When oxygen vacancy in amorphous Ga–Zn–O (Ga:Zn = 1:2) (156-atom supercell, sample 2) is calculated with HSE06 + transition-state theory with r2SCAN prefactors (remark: a learned potential made the glass; not checked against measurements; corrected for the glass's own relaxation), the log10 of the defect's diffusivity in cm²/s (at 100 °C, Fermi level at the conduction band minimum, with trapping at charge 0) is -27.2, the log10 of the defect's diffusivity in cm²/s (at 200 °C, Fermi level at the conduction band minimum, with trapping at charge 0) is -22.0, the log10 of the defect's diffusivity in cm²/s (at 300 °C, Fermi level at the conduction band minimum, with trapping at charge 0) is -18.6 and the log10 of the defect's diffusivity in cm²/s (at 400 °C, Fermi level at the conduction band minimum, with trapping at charge 0) is -16.2.

We ran HISS + transition-state theory with r2SCAN prefactors on interstitial H in amorphous In-Ga-Zn oxide (In:Ga:Zn = 3:1:2) (168-atom sample no. 7) (remark: a learned potential made the glass; the activation energy is too high, to judge by measurements) and found that its log10 of the defect's diffusivity in cm²/s (charge +1, at 100 °C) is -20.2, its log10 of the defect's diffusivity in cm²/s (charge +1, at 200 °C) is -16.1, its log10 of the defect's diffusivity in cm²/s (charge +1, at 300 °C) is -13.4 and its log10 of the defect's diffusivity in cm²/s (charge +1, at 400 °C) is -11.5.